{"compound": "Al3YN4", "space_group": "Cmmm, orthorhombic", "system": "(001) plane strained biaxially by +1.5%", "method": "DFT-PBE", "minimum optical phonon frequency ω_min at the Γ point (imaginary modes negative) [cm^-1]": 94.41, "average ε∞": 7.061}